Within RPBE at r²SCAN's lattice, F on O's site next to Si on Hf's site in HfSiO4 (space group I41/amd) (charge 0, C1 symmetry) is found to have a bond length F-Si (at the defect) of 1.632 Å.
Within PBEsol at r²SCAN's lattice, the fluorine-vacancy pair (F_O–V_Si) in sinoite (Si₂N₂O) (charge state -1, C1 symmetry) is found to have a bond length F-Si (at the defect) of 1.593 Å.